Simulation summary

fluorinated (-111) face of monoclinic-phase HfO2 carrying 18.3 fluorine atoms per square nanometer, Cl atom (bonded to Mo; one of 4 alike) of intact adsorbed MoOCl4, coverage 0.76 per nm² | r2SCAN+rVV10 (remark: the surface is metastable, as it has a lower form) | d(Cl–Mo) 2.30 Å | z coordinate relative to the highest non-hydrogen atom of the slab without adsorbate 1.9 Å